Calculated properties

## GaCuPtNi in Pmmm
r2SCAN results
g(E_F): 0.28 per eV per atom

## Ti2RhAuAl2 in P-6m2
r2SCAN results
g(E_F): 0.47 per eV per atom

## Sc4AsP2S in P2/m
r2SCAN results
g(E_F): 0.23 per eV per atom

## Al4Ga5Ag2 in C2/m
r2SCAN results
g(E_F): 0.33 per eV per atom

## Ga9Ir2 in P21/c
r2SCAN results
g(E_F): 0.20 per eV per atom

## Ni6FeMo in P4/mmm
r2SCAN results
g(E_F): 0.73 per eV per atom

## Pt2Pd7 in P-31m
r2SCAN results
g(E_F): 1.48 per eV per atom

## GaYSi in P63/mmc
r2SCAN results
g(E_F): 0.19 per eV per atom